Calculated properties

compound & system & theory & remark & result \\
\hline
amorphous SiO2 film surface with an areal OH density of 4.1/nm² & reaction [CH3O3S]* + Mo(CO)6 → [CH3O3S]Mo(CO)5* + CO at a full inhibitor layer of methanesulfonic acid (bound by MeSO3H + OH* → CH3SO3* + H2O; 3.4 per nm²), less one molecule per cell,, A = 1.45 nm², P = 10 Pa & transition-state theory on optB88-vdW//r2SCAN+rVV10 & not checked against measurements; one patch of a glass that a learned potential made; the slab has a lower form; with estimated vibrations & base-10 logarithm of the per-site net rate in s⁻¹ at 150 °C, assuming no competing reactions -6.6; base-10 logarithm of the per-site net rate in s⁻¹ at 250 °C, assuming no competing reactions -5.1; base-10 logarithm of the per-site net rate in s⁻¹ at 350 °C, assuming no competing reactions -4.1 \\
β-Si3N4(0001) with 6.0 × 10¹⁴ cm⁻² OH and 6.0 × 10¹⁴ cm⁻² NH & reaction O-H* + MoF6 → O-MoF5* + HF, A = 1.50 nm², P = 10 Pa & transition-state theory on rev-vdW-DF2//r2SCAN+rVV10 & this method missed its lab check on sticking probabilities; includes a surface proton's move; the slab has a lower form & base-10 logarithm of the per-site net rate in s⁻¹ at 150 °C, assuming no competing reactions -6.9; base-10 logarithm of the per-site net rate in s⁻¹ at 250 °C, assuming no competing reactions -5.6; base-10 logarithm of the per-site net rate in s⁻¹ at 350 °C, assuming no competing reactions -4.6; base-10 logarithm of the per-site net rate in s⁻¹ at 450 °C, assuming no competing reactions -3.9 \\
bare Ru(0001) & reaction Ru(EtCp)2 → C14H17Ru* + H* (by C-H scission; Ru(EtCp)2 = bis(ethylcyclopentadienyl)ruthenium) at a full inhibitor layer of acetic acid (bound by AcOH → C2H3O2* + ½ H2; 7.6 per nm²), less one molecule per cell,, 1.57 nm² cell, gas at 10 Pa & transition-state theory on optB88-vdW//r2SCAN+rVV10 & not checked against measurements; assumes that the H is carried off; with estimated vibrations & base-10 logarithm of the per-site net rate in s⁻¹ at 150 °C, assuming no competing reactions -5.0; base-10 logarithm of the per-site net rate in s⁻¹ at 250 °C, assuming no competing reactions -4.4; base-10 logarithm of the per-site net rate in s⁻¹ at 350 °C, assuming no competing reactions -3.9 \\